r²SCAN with independent particles and HSE06's gap, where absorption reaches 1 per μm run on rhombohedral KPt2S3 in R-3m, gap: HSE06, wavelength: 1550, thickness: 500 finished: photon energy at which absorption reaches 1 per μm = 2.11 eV
r²SCAN+rVV10 run on orthorhombic Hg5Pb(102) surface in Pmmn finished: work function = 4.2 eV